Computed values

ordered Mg0.75Zn0.25O (space group Pmm2), neutral copper interstitial, +0.75% biaxial strain in the (010) plane (hexagonal {0001}), 32-atom supercell, referenced to the pure elements; PBE (remark: doubtful: it includes the strain energy of another functional's geometry); defect formation enthalpy ΔHf: 4.78 eV
MgRuSn4 (space group I4/mcm), neutral magnesium self-interstitial, 24-site supercell, all Δμ = 0 relative to the elemental phases; r2SCAN; defect formation enthalpy ΔHf: 2.65 eV